Computed values

crystal  symmetry  system  functional  remark  result
Na6P4W  P63mc, no. 186  neutral vacant sodium site, 6c position, (x, y, z) = (0.15, 0.85, 0), sodium-rich environment  r2SCAN  -  formation energy before relaxation 2.18 eV; ΔM_tot 1 μB
IrO6Sr4  R-3c, no. 167  neutral vacant strontium site, 6a site (0, 0, 0.25), Sr-rich conditions  r2SCAN  -  formation energy before relaxation 5.80 eV; ΔM_tot 2 μB
N12P6SZn4  I-43m, no. 217  neutral vacant zinc site, Zn-rich regime  r2SCAN  -  formation energy before relaxation 6.16 eV; ΔM_tot 2 μB
monoclinic silver orthovanadate  -  neutral vacant silver site, 4a site (0, 0, 0), Ag-rich conditions  r2SCAN  -  formation energy before relaxation 0.86 eV
Au2BaP4  Fddd, no. 70  neutral vacant barium site, Ba-rich regime  r2SCAN  -  formation energy before relaxation 4.31 eV; ΔM_tot 0.0 μB
B2 TiCo  Pm-3m  neutral Ti vacancy, Ti-rich  r2SCAN  ends as Co on Ti's site beside a vacancy of Co  formation energy before relaxation 3.49 eV; ΔM_tot -0.9 μB
C2Hf3S2Sc  P3m1, no. 156  neutral vacant carbon site, 1c site (2/3, 1/3, 0.9), C-rich conditions  r2SCAN  -  formation energy before relaxation 3.34 eV; ΔM_tot 0.0 μB
BaSi  Cmcm  neutral Ba vacancy, Ba-rich  r2SCAN  -  formation energy before relaxation 2.32 eV